Simulation summary

formula, symmetry, case, theory, remark, result
reaction Al(CH3CH(CH2)CH3)2(CH3)* → Al(CH3CH(CH2)CH3)2* + CH3* on Al-terminated Al3Ti(110), -, -, harmonic transition-state theory on rev-vdW-DF2, "this method missed its lab check on barriers; no saddle, as the path falls straight to the products; further bonds break past the saddle", "log10(k_f/s⁻¹) at 200 °C 12.4; log10(k_f/s⁻¹) at 300 °C 12.4; log10(k_f/s⁻¹) at 400 °C 12.4; log10 of the reverse rate constant in s⁻¹ at 300 °C, per site at unit coverages 8.6; log10 of the probability of reaction per surface impingement from the gas at 300 °C 0.0"
zirconia (ZrO2), No. 29, Nb_Zr, HSE, this method missed its lab check on levels, free-to-bound emission linewidth at 300 K (hole capture in charge state 0) 0.71 eV
an isolated pair of neutral Cu atoms, -, "lowest electronic state found, head-on collision, by centre-of-mass energy", scalar-relativistic PBE0, not checked against measurements, distance of closest approach at 1000 eV 0.537 Å; distance of closest approach at 3000 eV 0.3831 Å
Ir(111) with a terrace Br coverage of 1.0 nm⁻², -, "etch step *IrBr2 + *Br → IrBr3(g) (the Ir is an adatom, and takes Br from the terrace), in-plane supercell area: 1.02 nm2", RPBE//r²SCAN+rVV10, not checked against measurements; a higher saddle may lie on the way, E_a -0.07 eV
Si0.5Ge0.5(100)-(2×1):H (1 H per dimer atom), -, "reaction Ge-H* + SiH2Cl2 → Ge-SiH2Cl* + HCl, 1.22 nm² periodic slab, gas held at 10 Pa", transition-state theory on optB88-vdW//r²SCAN+rVV10, r2SCAN+rVV10 missed its lab check on sticking probabilities; one random arrangement of the alloy; with estimated vibrations, base-10 logarithm of the unimolecular rate constant from the adsorbed state in s⁻¹ at 250 °C -2.5
cobalt (Co), No. 225, "C–vacancy complex, FM state, C 5-fold coordinated to Co", RPBE, -, q_Bader(C) -0.81 e; QTAIM atomic basin volume of C 9.0 Å3; local magnetic moment on C 0.12 Bohr magnetons; total magnetic moment difference M_defect − M_perfect -4.3 Bohr magnetons
the reaction Ta(N(CH3)2)* + H* → Ta* + HN(CH3)2* on Si-terminated TaSi2(10-12), -, -, rev-vdW-DF2, this method puts whole depositions too far uphill, reaction energy for separately adsorbed reactants and products 1.10 eV
gas-phase reaction Se(OEt)2 + NH3 → Se(NH2)(OEt) + EtOH, -, -, ωB97M-V//PBE0-D3(BJ), not checked against measurements; the barrier from the reactants' complex may be much higher, "one-step enthalpic barrier at 298 K, measured from the isolated reactants 137.5 kJ/mol; one-step Gibbs free energy barrier at 298 K and 1 bar relative to the separated reactants 184 kJ/mol; one-step Gibbs free energy barrier at 500 K and 1 bar relative to the separated reactants 216 kJ/mol; one-step Gibbs free energy barrier at 700 K and 1 bar relative to the separated reactants 247 kJ/mol"
wurtzite-type AlN with scandium substituted on 8.33% of the cation sites, -, "(0001) film, +2% biaxial strain, one Al44Sc4N48 SQS", LDA, not checked against measurements, static dielectric constant perpendicular to c at fixed strain 8.83; ε_33^S (static) 11.19
"hydroxylated monoclinic HfO2(-111), with 2.3 terminal OH and 2.3 bridging OH per nm²", -, "Hf atom (in C11H13Hf; bonded to 11 C, and to O of the surface) of the adsorbed product of the step O-H* + HfCp2Me2 → O-Hf(C5H5)2Me* + CH4, coverage 0.76 per nm²", HSE06 ΔSCF on r²SCAN+rVV10 geometries, "its lab check passed, but had no case like this; the product may have lower forms; less sure for a transition metal in a compound", Hf 4f7/2 CLS relative to the substrate component -0.77 eV
"atomic O adsorbed on W(110), with half a layer of O in threefold hollows (2×1)", -, coverage of 0.88 nm⁻², r²SCAN+rVV10, a bond of the surface opens, deformation energy of the substrate 0.64 eV; interaction energy of the strained adsorbate and surface in the distortion/interaction analysis -7.51 eV; nonlocal correlation contribution to the adsorption energy (dispersion) -0.13 eV; zero-point energy change upon adsorption (ΔZPE) 0.08 eV; highest adsorbate harmonic frequency 556 cm⁻¹
non-crystalline InGaZnO4, -, "O atom (neighbours Zn at 1.96 Å (which has 4 O), In at 2.18 Å (4 O), In at 2.19 Å (3 O), In at 2.22 Å (5 O); 3.36 Å from the defect) at an O vacancy holding one H (charge 0; as H on metal; the missing O was bonded to 2 In and 1 Zn; nearest metals In at 1.9 Å, In at 2.2 Å, Zn at 2.4 Å, Ga at 3.4 Å and Ga at 3.6 Å)", LAK on r²SCAN geometries, a learned potential made the glass; it may ionize in a larger cell; this form is never the stable one in HSE06, l = 0 component of the spin population in the atom's PAW augmentation sphere 0.010 electrons; p-projected spin density integrated over the atomic PAW sphere 0.064 electrons
"adsorbed H2O on the O-terminated TiN(111) surface, where O fully occupies the next N layer and every third O carries one H", -, 1.08 intact molecules per nm², r²SCAN+rVV10, an idealized termination, "closest H···O hydrogen-bonding contact, surface O-H as donor 1.70 Å; largest O-H bond length change, adsorbed minus free molecule 0.012 Å"
"clean Si(001)-2×1, with its top layer of Ge", -, "reaction Al (adatom) + Ge (top layer) → Al (top layer) + Ge (adatom) (an adatom's exchange into the top layer), 2.36 nm² cell", transition-state theory on RPBE//r²SCAN+rVV10, not checked against measurements, common logarithm of the reaction rate constant over the barrier (s⁻¹) at T = 400 °C 9.1; common logarithm of the reaction rate constant over the barrier (s⁻¹) at T = 600 °C 10.0; common logarithm of the reaction rate constant over the barrier (s⁻¹) at T = 800 °C 10.5; common logarithm of the reaction rate constant over the barrier (s⁻¹) at T = 1000 °C 10.9
electron-induced loss of a singly charged fluorine cation from gas-phase SrF2 leaving neutral SrF and 2 free electrons, -, -, CCSD(T)//ωB97X-D3(BJ), not checked against measurements, thermochemical threshold E_th(0 K) 23.20 eV
Si solute at the (20-21)[1-210] STGB in hcp Ru, -, "Ru-site substitution, solute areal density 1.39 nm⁻²", PBEsol + Landauer transport, the same calculation in r2SCAN missed its lab check on pure metals' clean boundaries; may not be converged, added area-specific resistance vs. the undoped boundary 0.054 fΩ m²; RA product 0.526 fΩ m²; mean electron reflection probability 44.0 %; Landauer conductance per unit area 0.8365 ×10¹⁵ S/m²